Simulation summary

γ-Mg2GeO4(110)/cubic TiNiSn(110) / r2SCAN+rVV10 with HSE06 band edges / valence band offset of Mg2GeO4 with respect to TiNiSn -3.31 eV / conduction band offset of Mg2GeO4 with respect to TiNiSn 1.34 eV
rhombohedral Ba3As2O8(01-12)/cubic ZnSe(110) / r2SCAN+rVV10 with HSE06 band edges / valence band offset of Ba3As2O8 with respect to ZnSe -2.85 eV / conduction band offset of Ba3As2O8 with respect to ZnSe 1.08 eV